Simulation summary

monoclinic Co5F5NaO3 in Cm, No. 8, uniaxial strain ∥ [010]: -3% | DFT (PBE) (remark: not the ground state) | largest spin moment on one atom: 2.478 μB | energy relative to the unstrained cell: 2.961 meV/atom | uniaxial stress, positive in tension: -2.453 GPa
tetragonal CsI2Rb in P4/mmm, No. 123 | GW (G0W0 from PBE) | computed band gap: 5.3 eV